DFT results

Compound, Space group, Functional, Bulk modulus K [GPa]
Y2FeNiGe4, "Amm2, no. 38", HSE, 113
LiTiRhSn, "F-43m, no. 216", MACE-MPA-0 (machine-learned potential), 148
TaRuFeAl, "F-43m, no. 216", N12, 249
Cu2Te3, "R-3m, no. 166", rVV10, 55